When a neutral Fe-on-Pd antisite (next to 12 Pd) in FePd7 in Fm-3m (32-atom cell, Fe-rich) is calculated with r²SCAN+rVV10, the formation enthalpy is -0.98 eV.